Relaxed structures from a DFT study of these cases:
- an O vacancy with added 2 H near the interface of monoclinic HfO2(001) on amorphous SiO2
- an O vacancy near the interface of monoclinic HfO2(001) on amorphous SiO2

They can include metastable forms and reference structures, such as a clean host or a free molecule. Learned potentials proposed many of the starting structures, and made any amorphous part.

A periodic cell (H2Hf50O177Si39, charge -1, net moment 1 μB), relaxed in r2SCAN:
268
Lattice="11.4649 0 0 0.1224 11.5557 0 0 0 26.6217" pbc="T T T"
O 0.531 4.078 0.049
O 10.493 1.83 0.099
O 2.872 8.642 0.089
O 7.931 8.838 0.114
O 3.45 11.318 0.085
O 1.156 6.73 0.192
O 6.148 4.167 0.298
O 2.773 2.292 0.509
O 9.644 5.293 0.527
O 0.58 9.308 0.515
O 7.448 0.243 0.625
Hf 5.67 11.405 0.71
O 5.439 7.013 0.761
Hf 3.529 6.779 0.97
Hf 9.987 9.016 0.985
Hf 0.776 2.227 1.226
Hf 7.755 4.486 1.242
Hf 9.118 0.785 1.408
Hf 4.729 3.194 1.399
Hf 0.128 5.58 1.588
Hf 2.403 10.096 1.555
O 3.602 4.888 1.743
Hf 6.813 7.98 1.684
O 1.184 0.309 1.766
O 8.303 2.68 1.797
O 5.851 9.723 1.888
O 10.621 7.349 1.993
O 5.471 1.437 2.361
O 10.126 10.683 2.393
O 0.911 3.766 2.543
O 7.742 6.159 2.457
O 3.285 8.352 2.558
O 10.806 1.742 2.731
O 8.607 8.664 2.723
O 6.291 4.012 2.817
O 1.683 6.272 2.802
O 3.859 10.966 2.773
O 3.556 2.855 3.245
O 10.329 5.114 3.231
O 8.141 0.555 3.289
O 1.25 9.738 3.278
O 5.886 7.577 3.498
Hf 0.204 0.002 3.66
Hf 7.134 2.288 3.698
Hf 2.611 4.614 3.707
Hf 9.484 6.967 3.719
Hf 4.83 9.346 3.756
Hf 3.967 1.047 4.046
Hf 1.763 7.926 4.135
Hf 8.656 10.294 4.11
Hf 10.854 3.345 4.162
Hf 6.314 5.679 4.182
O 1.929 0.797 4.389
O 8.848 3.039 4.489
O 4.315 5.391 4.459
O 6.644 10.024 4.457
O 11.216 7.557 4.551
O 5.864 1.309 5.036
O 10.544 10.543 5.041
O 1.309 3.625 5.101
O 8.218 5.92 5.11
O 3.636 8.246 5.14
O 11.136 1.458 5.322
O 6.594 3.772 5.38
O 2.053 6.066 5.399
O 8.94 8.381 5.373
O 4.367 10.72 5.352
O 3.59 2.006 5.931
O 1.352 8.931 5.933
O 8.271 11.271 5.937
O 10.493 4.356 5.962
O 5.948 6.573 6.053
Hf 1.577 1.719 6.296
Hf 6.269 10.939 6.322
Hf 8.472 4.038 6.353
Hf 3.912 6.341 6.379
Hf 10.836 8.606 6.355
Hf 9.9 0.401 6.718
Hf 5.316 2.735 6.735
Hf 3.091 9.648 6.746
Hf 0.772 5.043 6.802
Hf 7.686 7.339 6.804
O 2.072 11.409 6.992
O 8.936 2.205 7.107
O 4.348 4.51 7.119
O 6.699 9.11 7.11
O 11.295 6.833 7.216
O 10.868 10.257 7.642
O 6.204 1.02 7.663
O 1.658 3.326 7.716
O 3.985 7.952 7.721
O 8.571 5.631 7.759
O 0.072 1.285 7.921
O 7.011 3.61 7.985
O 2.439 5.896 8.025
O 9.336 8.178 8.042
O 4.763 10.503 7.951
O 8.822 0.061 8.538
O 2.027 9.316 8.529
O 4.333 2.438 8.578
O 11.159 4.689 8.615
O 6.682 7.027 8.677
Hf 7.897 1.854 8.911
Hf 1.063 11.111 8.886
Hf 3.323 4.19 8.993
Hf 5.613 8.773 8.977
Hf 10.22 6.484 9.067
Hf 4.683 0.574 9.316
Hf 0.182 2.861 9.384
Hf 7.094 5.19 9.436
Hf 9.338 9.809 9.387
O 2.663 0.396 9.523
Hf 2.497 7.54 9.454
O 9.626 2.458 9.826
O 5.099 4.871 9.84
O 7.33 9.529 9.762
O 0.506 7.079 9.897
O 4.447 7.574 10.236
O 11.233 10.079 10.195
O 6.604 0.803 10.263
O 2.049 3.134 10.317
O 8.97 5.349 10.39
O 0.384 1 10.508
O 7.33 3.275 10.526
O 2.801 5.567 10.629
O 5.008 10.178 10.582
O 9.654 7.887 10.74
O 4.344 1.55 11.129
O 2.114 8.743 11.102
O 8.963 10.885 11.187
O 11.265 3.853 11.253
Hf 2.309 1.121 11.532
O 6.731 6.119 11.495
Hf 9.23 3.604 11.571
Hf 4.705 5.989 11.576
Hf 7.001 10.425 11.638
H 1.927 10.853 11.56
Hf 0.108 8.193 11.692
Hf 6.139 2.183 11.798
Hf 10.789 11.47 11.827
Hf 3.542 9.89 12.026
Hf 1.585 4.529 12.051
Hf 8.4 7.017 12.383
O 7.522 8.755 12.437
O 5.041 3.863 12.454
O 1.432 6.846 12.593
O 11.087 9.781 12.733
O 9.661 1.604 12.767
H 3.097 0.019 12.917
O 7.216 0.628 12.899
O 2.587 2.884 12.885
O 3.969 7.849 12.862
O 7.644 3.038 13.036
O 9.355 4.91 13.086
O 5.362 10.579 13.11
O 0.703 0.701 13.173
O 3.354 5.463 13.231
O 10.468 7.045 13.18
Si 4.047 3.144 13.538
Si 2.765 6.957 13.5
Si 8.281 1.666 13.623
O 4.874 1.671 13.689
O 0.479 4.734 13.666
Si 10.596 5.551 13.926
O 1.739 9.909 14.222
Si 5.056 0.115 14.29
O 8.055 6.89 14.375
Si 0.871 11.342 14.479
O 3.959 3.633 15.039
O 2.396 7.456 15.012
O 10.832 11.026 15.049
O 3.981 11.142 15.207
O 8.263 1.671 15.257
O 6.213 0.228 15.406
O 10.407 5.373 15.537
Si 1.686 8.827 15.473
O 8.999 9.094 15.5
O 1.524 0.437 15.769
Si 8.236 7.662 15.754
O 0.127 8.642 15.835
Si 10.394 9.745 15.952
Si 6.954 1.397 16.219
O 6.054 2.75 16.41
O 6.791 7.896 16.423
Si 2.902 11.154 16.38
Si 4.669 3.608 16.469
O 2.452 9.611 16.682
O 4.858 5.167 16.841
O 9.042 6.913 16.982
Si 10.26 5.858 17.063
O 3.585 2.95 17.466
O 10.277 10.242 17.474
O 0.157 6.584 17.561
O 3.36 0.304 17.7
O 7.262 0.813 17.699
O 4.589 7.734 17.66
Si 6.099 8.347 17.79
Si 4.22 6.172 17.941
O 6.331 9.936 17.882
O 2.634 5.996 18.089
O 10.016 4.698 18.219
Si 3.099 1.745 18.402
O 1.524 1.849 18.723
Si 7.068 11.117 18.706
Si 1.217 6.369 18.752
Si 10.106 10.582 19.028
O 6.66 7.728 19.2
O 10.8 0.383 19.349
O 4.944 5.722 19.316
O 8.511 10.706 19.347
O 1.358 7.713 19.623
O 4.011 1.814 19.72
Si 10.71 4.395 19.684
O 0.671 5.173 19.699
Si 0.391 1.502 19.83
O 10.782 9.404 19.92
O 5.985 11.446 19.861
O 10.978 2.839 20.008
Si 6.144 6.474 20.082
O 7.382 5.482 20.331
O 1.855 10.128 20.442
Si 0.76 8.921 20.487
Si 4.845 0.83 20.687
O 9.804 4.906 20.931
O 1.18 1.003 21.18
O 3.692 0.02 21.533
O 5.859 1.732 21.548
O 5.494 6.862 21.527
Si 8.335 5.045 21.562
Si 2.211 11.251 21.57
O 5.234 4.218 21.987
O 0.581 8.482 22.041
O 7.764 3.621 22.157
Si 6.262 3.03 22.395
Si 5.04 5.718 22.584
O 8.294 6.215 22.706
O 1.726 10.622 23.008
O 3.543 5.843 23.112
Si 0.757 9.342 23.402
O 6.074 2.513 23.926
O 6.003 5.821 23.879
O 10.777 9.816 23.927
Si 7.387 6.612 24.012
O 10.123 0.696 24.324
O 7.093 8.171 24.267
O 11.24 2.977 24.411
O 1.697 4.689 24.351
O 8.277 10.402 24.494
O 3.541 1.433 24.588
Si 3.207 5.185 24.568
O 1.338 8.417 24.591
O 10.696 5.491 24.753
Si 9.806 10.757 24.797
Si 4.811 2.442 24.916
O 4.126 3.895 24.931
Si 0.326 4.354 25.065
Si 11.093 1.602 25.202
O 8.138 6.027 25.326
Si 7.263 9.42 25.308
O 1.129 1.051 25.649
O 3.436 6.231 25.715
O 5.934 10.21 25.72
Si 9.685 6.215 25.783
Si 2.76 1.088 25.975
O 10.134 7.728 25.993
Si 1.373 8.217 26.193
O 5.217 1.836 26.38
O 9.976 10.755 26.412

A periodic cell (H2Hf50O177Si39, charge +1, net moment 1 μB), relaxed in r2SCAN:
268
Lattice="11.4649 0 0 0.1224 11.5557 0 0 0 26.6217" pbc="T T T"
O 0.544 4.104 0.036
O 10.478 1.869 0.091
O 2.876 8.66 0.092
O 7.936 8.865 0.108
O 3.437 11.335 0.084
O 1.159 6.759 0.196
O 6.123 4.172 0.281
O 2.77 2.31 0.506
O 9.664 5.313 0.548
O 0.585 9.34 0.505
O 7.444 0.28 0.603
Hf 5.674 11.42 0.645
O 5.446 7.02 0.775
Hf 3.53 6.797 0.957
Hf 9.991 9.046 0.965
Hf 0.769 2.26 1.206
Hf 7.736 4.526 1.206
Hf 9.112 0.82 1.382
Hf 4.705 3.207 1.363
Hf 2.397 10.122 1.542
Hf 0.13 5.608 1.571
O 3.59 4.909 1.748
Hf 6.814 8.022 1.664
O 1.182 0.342 1.776
O 8.292 2.724 1.788
O 5.831 9.757 1.874
O 10.631 7.387 2.001
O 5.462 1.476 2.353
O 7.744 6.194 2.445
O 10.12 10.725 2.394
O 0.904 3.8 2.535
O 3.281 8.387 2.569
O 10.803 1.778 2.733
O 8.606 8.703 2.715
O 6.285 4.06 2.801
O 1.68 6.308 2.808
O 3.837 10.995 2.786
O 3.531 2.876 3.236
O 10.333 5.152 3.24
O 8.13 0.594 3.269
O 1.229 9.763 3.267
O 5.896 7.62 3.501
Hf 0.2 0.029 3.642
Hf 7.125 2.326 3.657
Hf 2.611 4.645 3.682
Hf 9.489 7.001 3.693
Hf 4.827 9.38 3.737
Hf 3.961 1.079 4.019
Hf 10.849 3.382 4.139
Hf 6.311 5.719 4.147
Hf 1.762 7.964 4.116
Hf 8.658 10.338 4.077
O 1.924 0.805 4.42
O 6.643 10.081 4.44
O 8.84 3.069 4.493
O 4.311 5.438 4.453
O 11.217 7.592 4.565
O 5.853 1.345 5.029
O 10.535 10.578 5.046
O 1.298 3.659 5.097
O 8.209 5.958 5.105
O 3.635 8.275 5.154
O 11.135 1.496 5.341
O 6.577 3.806 5.368
O 2.046 6.105 5.401
O 8.935 8.422 5.363
O 4.36 10.748 5.354
O 3.584 2.055 5.919
O 1.354 9.015 5.922
O 8.268 11.34 5.917
O 10.483 4.41 5.957
O 5.946 6.608 6.052
Hf 1.581 1.761 6.276
Hf 8.464 4.081 6.318
Hf 3.917 6.389 6.348
Hf 10.837 8.661 6.326
Hf 6.27 11.008 6.274
Hf 9.886 0.45 6.702
Hf 5.307 2.776 6.701
Hf 3.095 9.685 6.733
Hf 0.757 5.091 6.76
Hf 7.689 7.384 6.759
O 8.961 2.272 7.133
O 4.309 4.536 7.099
O 6.695 9.165 7.076
O 2.145 11.486 7.083
O 11.306 6.89 7.227
O 6.193 1.08 7.659
O 1.637 3.385 7.709
O 10.871 10.313 7.654
O 8.567 5.689 7.757
O 3.99 7.99 7.754
O 4.766 10.561 7.949
O 0.085 1.312 7.961
O 6.999 3.662 7.964
O 2.424 5.965 8.016
O 9.338 8.232 8.021
O 8.803 0.116 8.52
O 1.987 9.325 8.517
O 4.28 2.46 8.59
O 11.146 4.736 8.623
O 6.668 7.099 8.66
Hf 7.875 1.908 8.894
Hf 3.293 4.235 8.933
Hf 5.672 8.862 8.907
Hf 1.071 11.139 8.89
Hf 10.224 6.551 9.042
Hf 4.695 0.616 9.303
Hf 9.373 9.87 9.344
Hf 0.117 2.904 9.351
Hf 7.11 5.251 9.375
Hf 2.462 7.573 9.401
O 5.083 5.021 9.723
O 7.378 9.591 9.718
O 2.692 0.227 9.763
O 9.596 2.454 9.879
O 0.524 7.131 9.916
O 11.251 10.138 10.217
O 6.563 0.899 10.262
O 2.003 3.137 10.297
O 8.966 5.41 10.389
O 4.379 7.837 10.37
O 7.28 3.373 10.518
O 0.439 1.026 10.576
O 2.813 5.604 10.585
O 5.129 10.27 10.554
O 9.688 7.948 10.713
O 8.969 10.973 11.14
O 4.292 1.546 11.16
O 11.208 3.869 11.236
O 2.076 8.917 11.15
O 6.725 6.22 11.437
Hf 2.304 1.277 11.535
Hf 4.744 5.972 11.508
Hf 9.159 3.681 11.554
Hf 7.048 10.484 11.602
Hf 0.1 8.261 11.711
Hf 6.082 2.26 11.826
Hf 3.854 9.372 11.858
Hf 10.751 11.519 11.86
Hf 1.478 4.608 11.954
O 5.046 4.068 12.317
H 3.159 11.147 12.272
Hf 8.428 7.067 12.352
O 7.585 8.815 12.373
O 1.485 6.833 12.512
O 2.549 2.994 12.807
O 11.013 9.831 12.759
O 7.105 0.642 12.874
O 9.662 1.494 12.904
O 7.678 3.014 13.004
O 3.998 7.613 12.952
O 0.966 0.482 13.074
O 9.326 4.959 13.084
O 10.504 7.064 13.125
O 3.274 5.3 13.225
O 5.358 10.172 13.171
Si 3.938 3.608 13.504
Si 8.22 1.613 13.639
O 4.886 2.163 13.618
O 0.46 4.779 13.627
Si 2.707 6.802 13.56
Si 10.575 5.588 13.928
H 4.504 1.323 14.008
O 1.756 9.593 14.189
O 8.107 6.995 14.332
Si 1.087 11.117 14.412
Si 5.09 10.935 14.574
O 3.916 3.883 15.076
O 2.286 7.202 15.063
O 11.08 10.994 15.112
O 8.132 1.56 15.254
O 6.321 11.512 15.416
O 1.992 0.155 15.537
O 10.406 5.424 15.528
Si 1.52 8.57 15.485
O 8.936 9.25 15.467
O 4.207 10.053 15.597
Si 8.246 7.77 15.726
O 11.395 8.458 15.663
Si 10.403 9.739 15.926
Si 6.839 1.214 16.213
O 5.877 2.512 16.331
O 6.783 7.923 16.372
Si 4.547 3.437 16.485
Si 2.983 10.677 16.473
O 2.1 9.343 16.794
O 9.088 7.038 16.933
Si 10.263 5.934 17.059
O 3.383 2.6 17.22
O 4.871 4.856 17.166
O 10.354 10.179 17.462
O 0.185 6.615 17.56
O 4.592 7.541 17.59
O 7.176 0.687 17.699
O 3.49 11.521 17.73
Si 6.05 8.257 17.759
O 6.172 9.854 17.915
O 2.608 5.885 18.117
Si 4.2 6.026 18.061
O 9.974 4.772 18.191
Si 3.013 1.462 18.29
O 1.44 1.512 18.614
Si 6.992 10.995 18.721
Si 1.213 6.341 18.778
Si 10.06 10.466 19.019
O 6.653 7.657 19.155
O 8.45 10.516 19.265
O 10.646 0.301 19.423
O 4.846 5.775 19.512
O 3.971 1.695 19.557
Si 10.673 4.368 19.637
O 0.619 5.16 19.703
O 1.401 7.672 19.657
Si 0.308 1.4 19.775
O 10.979 2.799 19.822
O 10.755 9.289 19.892
O 5.98 11.379 19.919
Si 6.146 6.485 20.146
O 7.374 5.471 20.35
O 1.794 10.123 20.428
Si 0.745 8.878 20.488
Si 4.789 0.804 20.633
O 9.779 4.8 20.919
O 1.103 0.998 21.153
O 3.626 0.039 21.5
O 5.745 1.791 21.458
Si 2.15 11.257 21.548
Si 8.323 4.984 21.567
O 5.593 6.924 21.616
O 5.231 4.272 22.006
O 0.56 8.469 22.05
O 7.733 3.562 22.133
Si 6.211 3.029 22.354
Si 5.063 5.764 22.624
O 8.308 6.128 22.744
O 1.689 10.633 22.996
O 3.557 5.902 23.124
Si 0.741 9.345 23.396
O 6.027 2.472 23.874
O 6 5.821 23.944
O 10.766 9.816 23.944
Si 7.402 6.581 24.031
O 10.122 0.715 24.315
O 1.693 4.724 24.328
O 7.148 8.156 24.259
O 11.242 3 24.401
O 8.272 10.429 24.488
O 3.503 1.436 24.573
Si 3.206 5.202 24.552
O 1.341 8.431 24.588
O 10.693 5.513 24.757
Si 9.802 10.78 24.788
Si 4.78 2.439 24.877
O 4.108 3.897 24.913
Si 0.33 4.378 25.047
Si 11.081 1.629 25.192
Si 7.276 9.418 25.28
O 8.134 6.021 25.376
O 1.109 1.079 25.674
O 3.437 6.222 25.728
O 5.936 10.197 25.699
Si 9.691 6.226 25.795
Si 2.744 1.103 25.968
O 10.133 7.742 26.005
Si 1.377 8.242 26.185
O 5.196 1.838 26.349
O 9.967 10.789 26.411

A periodic cell (H2Hf50O177Si39, charge -1, net moment 1 μB), relaxed in r2SCAN:
268
Lattice="11.4649 0 0 0.1224 11.5557 0 0 0 26.6217" pbc="T T T"
O 0.539 4.109 0.046
O 10.479 1.873 0.102
O 2.868 8.662 0.102
O 7.927 8.859 0.107
O 3.437 11.337 0.078
O 1.141 6.764 0.182
O 6.143 4.178 0.28
O 2.766 2.313 0.508
O 9.657 5.323 0.533
O 0.577 9.347 0.515
O 7.442 0.273 0.62
Hf 5.668 11.427 0.685
O 5.423 7.019 0.805
Hf 3.506 6.799 0.996
Hf 9.984 9.05 0.981
Hf 0.769 2.261 1.226
Hf 7.747 4.522 1.223
Hf 9.113 0.82 1.405
Hf 4.724 3.214 1.38
Hf 0.13 5.612 1.584
Hf 2.402 10.128 1.559
O 3.593 4.897 1.739
Hf 6.81 8.013 1.68
O 1.184 0.345 1.774
O 8.301 2.721 1.789
O 5.838 9.752 1.874
O 10.624 7.384 1.988
O 5.473 1.472 2.349
O 7.748 6.192 2.447
O 10.126 10.721 2.395
O 0.913 3.802 2.543
O 3.291 8.392 2.572
O 10.8 1.778 2.735
O 8.607 8.704 2.71
O 6.29 4.054 2.8
O 1.707 6.317 2.779
O 3.855 11.006 2.769
O 3.56 2.886 3.249
O 10.348 5.157 3.242
O 8.146 0.601 3.284
O 1.25 9.774 3.28
O 5.917 7.63 3.518
Hf 0.207 0.038 3.663
Hf 7.135 2.331 3.682
Hf 2.618 4.646 3.695
Hf 9.492 7.008 3.708
Hf 4.838 9.389 3.751
Hf 3.969 1.078 4.041
Hf 1.775 7.965 4.134
Hf 8.667 10.335 4.1
Hf 10.859 3.379 4.161
Hf 6.32 5.716 4.167
O 1.935 0.818 4.409
O 4.318 5.452 4.435
O 6.652 10.098 4.43
O 8.85 3.081 4.484
O 11.226 7.609 4.54
O 5.869 1.349 5.032
O 10.554 10.581 5.048
O 1.317 3.66 5.1
O 8.226 5.96 5.101
O 3.655 8.279 5.153
O 11.146 1.501 5.339
O 8.944 8.428 5.349
O 4.37 10.758 5.346
O 6.589 3.81 5.361
O 2.053 6.105 5.38
O 3.599 2.032 5.937
O 1.369 8.985 5.933
O 8.285 11.318 5.933
O 10.497 4.389 5.965
O 5.958 6.584 6.058
Hf 1.591 1.76 6.299
Hf 8.474 4.076 6.341
Hf 10.844 8.66 6.337
Hf 6.281 11.01 6.29
Hf 3.923 6.387 6.359
Hf 9.906 0.448 6.731
Hf 5.326 2.777 6.726
Hf 3.113 9.685 6.745
Hf 0.776 5.084 6.781
Hf 7.704 7.381 6.771
O 8.951 2.257 7.116
O 4.298 4.526 7.075
O 6.7 9.156 7.054
O 2.136 11.47 7.052
O 11.295 6.869 7.192
O 6.22 1.069 7.663
O 1.658 3.372 7.714
O 4.016 7.979 7.749
O 10.897 10.297 7.657
O 8.581 5.679 7.752
O 4.787 10.556 7.936
O 0.1 1.315 7.963
O 6.997 3.664 7.955
O 2.42 5.966 7.995
O 9.349 8.228 8.007
O 8.852 0.125 8.542
O 2.034 9.337 8.519
O 4.333 2.478 8.606
O 11.178 4.734 8.63
O 6.71 7.107 8.657
Hf 7.889 1.914 8.918
Hf 3.315 4.242 8.949
Hf 5.698 8.857 8.91
Hf 1.098 11.144 8.901
Hf 10.24 6.544 9.039
Hf 4.722 0.618 9.316
Hf 0.17 2.902 9.389
Hf 7.126 5.243 9.397
Hf 2.489 7.57 9.405
Hf 9.404 9.862 9.355
O 2.714 0.272 9.71
O 5.096 5.057 9.697
O 7.406 9.6 9.697
O 9.631 2.467 9.856
O 0.535 7.157 9.875
O 11.293 10.121 10.215
O 6.611 0.873 10.268
O 2.08 3.115 10.32
O 9.01 5.422 10.396
O 4.412 7.835 10.359
O 7.316 3.374 10.508
O 5.16 10.263 10.526
O 0.479 1.007 10.593
O 2.827 5.617 10.582
O 9.7 7.955 10.712
O 2.107 8.884 11.127
O 4.334 1.491 11.172
O 9.014 10.931 11.154
O 11.258 3.827 11.262
O 6.749 6.2 11.426
Hf 9.206 3.686 11.536
Hf 4.746 5.973 11.521
Hf 2.352 1.27 11.572
Hf 7.065 10.495 11.604
Hf 0.131 8.248 11.694
Hf 3.888 9.381 11.839
Hf 6.116 2.235 11.881
Hf 10.799 11.498 11.873
Hf 1.577 4.553 11.996
H 3.039 11.057 12.149
O 5.061 4.071 12.236
Hf 8.437 7.059 12.325
O 7.537 8.788 12.354
O 1.488 6.856 12.523
O 2.661 2.949 12.849
O 11.072 9.807 12.763
O 7.208 0.584 12.878
O 9.747 1.426 12.964
O 7.788 2.974 12.981
O 4.018 7.655 12.959
O 0.975 0.489 13.141
O 9.35 4.967 13.074
O 10.508 7.075 13.131
O 5.287 10.307 13.147
O 3.314 5.34 13.19
Si 4.124 3.438 13.498
Si 2.731 6.815 13.545
Si 8.286 1.57 13.638
O 5.106 2.145 13.617
O 0.49 4.779 13.63
Si 10.605 5.59 13.904
H 3.683 0.483 14.159
O 1.754 9.623 14.249
O 8.07 6.967 14.312
Si 1.046 11.126 14.47
Si 4.878 11.114 14.504
O 4.006 3.909 15.029
O 2.3 7.206 15.057
O 11.005 10.968 15.104
O 8.136 1.531 15.253
O 5.972 0.163 15.358
O 10.423 5.425 15.513
Si 1.528 8.56 15.499
O 8.907 9.202 15.472
O 4.17 10.126 15.607
O 1.839 0.129 15.706
Si 8.2 7.729 15.703
O 11.395 8.437 15.669
Si 10.377 9.697 15.912
Si 6.791 1.278 16.16
O 5.98 2.658 16.407
O 6.741 7.886 16.366
Si 4.58 3.47 16.454
Si 2.943 10.652 16.521
O 2.109 9.281 16.842
O 9.025 6.984 16.92
Si 10.228 5.915 17.034
O 3.431 2.562 17.148
O 4.803 4.892 17.177
O 10.33 10.114 17.462
O 7.144 0.68 17.629
O 0.112 6.631 17.589
O 4.543 7.571 17.602
Si 6.016 8.26 17.741
O 3.438 11.495 17.801
O 6.169 9.851 17.896
O 2.548 5.918 18.117
Si 4.14 6.058 18.061
O 9.951 4.737 18.163
Si 3.013 1.479 18.255
O 1.442 1.609 18.595
Si 6.974 11.02 18.669
Si 1.154 6.352 18.785
Si 10.041 10.477 18.996
O 6.611 7.661 19.148
O 8.434 10.565 19.247
O 10.667 0.308 19.348
O 3.959 1.744 19.534
O 4.772 5.809 19.523
Si 10.635 4.359 19.616
Si 0.305 1.419 19.735
O 0.58 5.151 19.701
O 1.337 7.669 19.683
O 10.936 2.793 19.833
O 10.715 9.326 19.928
O 5.965 11.413 19.873
Si 6.092 6.496 20.136
O 7.312 5.467 20.334
O 1.777 10.117 20.42
Si 0.706 8.893 20.501
Si 4.774 0.832 20.591
O 9.729 4.811 20.884
O 1.089 0.999 21.116
O 5.724 1.804 21.444
O 3.613 0.053 21.457
Si 8.28 5 21.542
Si 2.139 11.265 21.521
O 5.565 6.935 21.618
O 5.199 4.282 22.014
O 7.702 3.58 22.127
O 0.541 8.489 22.065
Si 6.182 3.038 22.351
Si 5.045 5.776 22.633
O 8.281 6.157 22.706
O 1.688 10.654 22.978
O 3.546 5.921 23.148
Si 0.738 9.373 23.404
O 6.012 2.471 23.866
O 6.001 5.832 23.937
O 10.765 9.849 23.944
Si 7.399 6.606 24.014
O 10.105 0.734 24.329
O 1.699 4.714 24.342
O 7.13 8.176 24.252
O 11.236 3.009 24.412
O 8.267 10.433 24.493
O 3.497 1.451 24.58
Si 3.204 5.213 24.579
O 1.343 8.465 24.595
O 10.705 5.526 24.754
Si 9.792 10.795 24.802
Si 4.778 2.446 24.889
O 4.12 3.912 24.915
Si 0.33 4.384 25.062
Si 11.077 1.637 25.206
O 8.15 6.039 25.338
Si 7.265 9.43 25.294
O 1.106 1.075 25.663
O 5.93 10.214 25.708
O 3.43 6.232 25.75
Si 9.697 6.245 25.789
Si 2.739 1.107 25.976
O 10.132 7.762 25.991
Si 1.369 8.253 26.195
O 5.2 1.847 26.354
O 9.963 10.795 26.417
